DFT results

r2SCAN predicts that double perovskite NbLuSr$_{2}$O$_{6}$ has an electron polaron mass of 1.9 m₀.

r2SCAN+rVV10 and r2SCAN gives Cs2ZrSe3 [Cmcm] an electron polaron mass of 1.7 m₀ and a polaronic hole mass of 1.7 m₀.

r2SCAN+U gives NiLi$_{2}$O$_{3}$ [C2/m] an electron polaron mass of 2.8 m₀ and a polaronic hole mass of 3.9 m₀.

r2SCAN+rVV10 and r2SCAN gives delta-GeS$_{2}$ [I4$_{1}$/acd] an electron polaron mass of 0.81 m₀ and a polaronic hole mass of 3.3 m₀.

r2SCAN gives half-Heusler YNiBi [F-43m] an electron polaron mass of 0.67 m₀.

r2SCAN+rVV10 and r2SCAN gives K$_{2}$C$_{4}$O$_{2}$S$_{2}$·2H$_{2}$O [P2$_{1}$/c] an electron polaron mass of 1.8 m₀.

r2SCAN gives MoMgCa$_{2}$N$_{4}$ [Pmn2$_{1}$] an electron polaron mass of 3.5 m₀.

r2SCAN gives Cs2NaAu3(CN)6 [P63/mmc] an electron polaron mass of 0.81 m₀.

r2SCAN predicts that RhSbTe [P2$_{1}$3] has an electron polaron mass of 1.7 m₀ and a polaronic hole mass of 0.28 m₀.

r2SCAN gives NbP$_{2}$S$_{8}$ [P$\bar{4}$n2] an electron polaron mass of 3.5 m₀ and a polaronic hole mass of 6.5 m₀.

r2SCAN predicts that MgLi$_{2}$Si [P$\bar{4}$3m] has an electron polaron mass of 0.59 m₀.